First-principles data

When LiAgTaNbO6 (R3, no. 146) (-1% uniaxial deformation along [1-100]) is calculated with PBEsol, the effective mass of electrons is 1.15 m₀.
When ordered Mg0.75Zn0.25F2 (Imm2, no. 44) is calculated with PBEsol, the effective mass of electrons is 0.54 m₀.